DFT results

With r2SCAN+rVV10, we obtain for AlV(P2O7)2 in P-1 a theoretical band-gap energy of 1.44 eV. Calculations on SnCdO₃ (011̄5) in R3c, #161 with r2SCAN (remark: may be polar) yield a γ_surf of 1.50 J/m2. Calculations on SnLa₂BaOSe in P4/nmm, #129 with r2SCAN+rVV10 yield a net magnetic moment μ of 0.00 μ_B/atom. Calculations on Nb₄InTe₄Se₄ in R3m, #160 with r2SCAN+rVV10 yield an E_f of -0.76 eV atom⁻¹. Calculations on Ca15Sn16RuO48 in R3 with B3LYP yield a calculated density of 5.11 g cm⁻³. Calculations on Zn₁₄AgTlS₁₆ in P4̄m2, #115 with r2SCANh yield a net magnetic moment μ of 0.00 μ_B/atom. With r2SCAN, we obtain for Na3Ti3Mo4Si4N16 in Pm a net magnetic moment μ of 0.00 μ_B/atom. Calculations on TaMg₂N₃ in P2₁/c, #14 with PBEsol yield a V/N of 10.3 Å³ per atom.